DFT results

orthorhombic Ta2Se5 (Pmmn), two-dimensional (2D) nanosheet, 1-layer-thick film
functional: PBE+D3(BJ)
electron affinity: 5.32 eV

AlIn2ScN4, (010)-oriented film, around 8 Å in thickness, indices relative to the ordered structure's axes, outermost N exchanged for Sb
functional: GGA-PBE
electron affinity: 4.40 eV